Formula & Symmetry & System & Method & Ionization potential [eV] \\
\hline
ZnAl2GeN4 (010) & Pmn2_1, orthorhombic & - & r2SCAN meta-GGA & 5.48 \\
K4TeO5 & P42/mnm & (100) surface & r2SCAN meta-GGA & 3.68 \\
CdZn2Se3 & Cc & (010) surface & r2SCAN meta-GGA & 5.92 \\
Zn2GeO4 (21-31) & R-3, rhombohedral & - & r2SCAN meta-GGA & 6.79 \\
SrCdO2 (102) & Pnma, orthorhombic & - & r2SCAN meta-GGA & 4.16 \\
BaTeO4 (001) & P2_1/c, monoclinic & - & r2SCAN meta-GGA & 5.56 \\
CaSO4 & I41/amd & (100) surface & r2SCAN meta-GGA & 7.66 \\
Ca3CoMnO6 & R-3c & (11-20) surface & r2SCAN meta-GGA & 2.91 \\
delta-Gd2Si2O7 (100) & Pnma, orthorhombic & - & r2SCAN meta-GGA & 7.39 \\
PbGa2Te4 (011) & Cccm, orthorhombic & - & r2SCAN+rVV10 & 5.81 \\
Na2NiVF7 & Imma & (001) surface & r2SCAN meta-GGA & 4.73 \\
CsCaBr3 (210) & Pnma, orthorhombic & - & r2SCAN+rVV10 & 6.20 \\